ωB97X-D3(BJ) run on intermediate of the gas-phase ligand exchange Ni(CH2CHCH2)Cp + Al(CH3)3 → Ni(CH3)Cp + Al(CH2CHCH2)(CH3)2, on the singlet surface, new bonds made with the old ones still present finished: entropy relative to the separated reactants at 298 K and 1 bar = -195.4 J/(mol K), Ni···Al separation in the additional bonding contact between the reactants = 2.78 Å, Ni–Al Mayer BO (additional inter-reactant bond) = 0.16, Hirshfeld charge of the first reactant fragment = 0.09 e
harmonic transition-state theory on RPBE//rev-vdW-DF2 run on reaction (Cp)* → cyclo[CCHCHCHCH]* + H* on Rh(111) precovered with 4.0 CO per nm², 1.01 nm² surface supercell finished: log10 k_fwd (s⁻¹) at 200 °C = 1.0, log10 k_fwd (s⁻¹) at 300 °C = 3.2, log10 k_fwd (s⁻¹) at 400 °C = 4.7, log10 of the backward rate constant in site⁻¹ s⁻¹ at 300 °C and unit coverages = 9.2
r2SCAN-D4//ωB97X-D3(BJ) run on vapor-phase conversion of In(CH3)3 to In(N(CH3)2)(CH3)2 by ligand exchange with SiH3N(CH3)2 (byproduct SiH3CH3) (remark: not checked against measurements) finished: ΔH‡(298 K) relative to separated reactants on the singlet surface = 51.6 kJ mol⁻¹
rev-vdW-DF2 run on solid Al(C9H15N2)(Me)2 (C9H15N2 has SMILES CC(C)(C)NCc1ccc[n-]1), molecular crystal, space group P21/c, 4 formula units per primitive cell finished: ρ_calc = 1.095 g/cc, lattice parameter (unique axis) = 12.691 Å